Simulation summary

Task: estimate the HSE result for AsO2 (space group Pc).
Answer: theoretical energy gap 4.96 eV

Task: estimate the r2SCAN+rVV10 result for Ag2BiSbTe4 (space group P2/m).
Answer: theoretical energy gap 0.00 eV

Task: estimate the HSE result for Fr2Hf(BO3)2 (space group R-3m).
Answer: theoretical energy gap 4.28 eV

Q: What does r2SCAN+U give for LaTi11O20 (space group P-1)?
A: The theoretical energy gap is 0.70 eV.

Q: What does r²SCAN give for La12RuIr6 (space group R-3)?
A: The theoretical energy gap is 0.00 eV.

Task: estimate the r²SCAN result for Sr2TaN3 (space group Cmc21).
Answer: theoretical energy gap 2.66 eV

Task: estimate the HSE result for Li3SmY2S6 (space group C2/m) (remark: 4f levels left out).
Answer: theoretical energy gap 2.83 eV

Q: What does GW (G₀W₀@r2SCAN) give for CdZnGe2As4 (space group I-4)?
A: The theoretical energy gap is 0.63 eV.

Task: estimate the HSE result for SrLaCu2O5 (space group P4/mmm).
Answer: theoretical energy gap 1.12 eV

Q: What does HSE give for Na2ScInS4 (space group P2/m)?
A: The theoretical energy gap is 2.33 eV.

Q: What does r2SCAN+rVV10 give for BaSrAg2Sb2 (space group P-3m1)?
A: The theoretical energy gap is 0.22 eV.

Q: What does r²SCAN give for La2Zn4InAl3 (space group P-4m2)?
A: The theoretical energy gap is 0.00 eV.